Simulation summary

[r2SCAN] Rb2PdCl4F2 in C2/m, Co_Pd, 1 out of 4: a-axis length = 11.79 Å, lattice constant b = 6.785 Å, c-axis lattice parameter = 6.926 Å, avg. dopant–NN distance (2 neighbors) = 1.842 Å, volumetric strain based on volume per atom = -0.510 %
[HSE06] CaAuGa(100) in C2/m, film 7.7 angstroms in thickness: work function φ = 2.88 eV
[SevenNet-0+D3(BJ) (machine-learned potential)] Bi2InSb3Te9 in P3m1, Zr_Bi (site 1 of 2), 1 out of 6: substitution energy = -1.39 eV
[vdW-DF2] NbW6Mo in P4/mmm: N(E) within ~0.4 eV of E_F = 0.450 states/eV per atom
[optB86b-vdW] Y2Pt4Ga3Si in P-4m2: N(E) within ~0.4 eV of E_F = 0.455 states/eV per atom
[LDA] Na6S2O9 in I4/mmm, Se substituting for O (6-fold site), 1 in 18: calculated width of the largest electronic gap close to E_F = 2.615 eV, calculated energy separation between the highest filled and lowest empty states = 2.615 eV
[r2SCAN] TiCu4 in I4/m, (100) surface, 11.6 Å film: surface formation energy = 2.26 J/m²
[r2SCAN] cubic TiS2, Se_Ti, 1 out of 16 (remark: doubtful: this method may have relaxed the cell to another structure than the given one): calculated width of the largest electronic gap close to E_F = 0.316 eV, calculated energy separation between the highest filled and lowest empty states = 0.316 eV [experiment: undoped TiS2 (C6 (CdI2 type), P-3m1): optical gap = 0.7 eV (298 K, near-stoichiometric, slightly Ti-rich)]
[r²SCAN+SOC] Pt2PdZn4 in I4/mmm, Ag_Zn, 1 out of 16: N(E) within ~0.4 eV of E_F = 0.273 states/eV per atom
[LDA] Pd2TeSeI4 in Pm: N(E) within ~0.4 eV of E_F = 0.291 states/eV per atom
[r2SCAN] Ca2HfIr3 in P6_3/mmc, neutral V_Hf, 36 atoms/cell: avg. 1NN radial relaxation around the defect (+ outward, − inward) = -0.044 Å, largest displacement of a host atom = 0.230 Å
[HISS] K2CN2(100) in C2/m, film 8.1 angstroms in thickness: valence band maximum below the vacuum level = 4.16 eV